DFT results

Formula; Space group; Functional; Result; measured
ordered NaBr0.75Cl0.25; #221; HSE06@PBE; computed band-gap energy 5.56 eV; -
LuFe2; #227; RPBE; magnetic moment per atom 0.97 Bohr magnetons per atom; saturation moment per atom = 0.967 μB